First-principles data

DFT-r2SCAN run on BaAgAl2 (R-3m) finished: mass density = 4.589 g/cm³, average nearest-neighbor distance = 2.893 angstrom, cell length a = 4.480 angstrom, c lattice constant = 18.69 angstrom, average distance from the Al site to its 6 nearest neighbors = 2.747 angstrom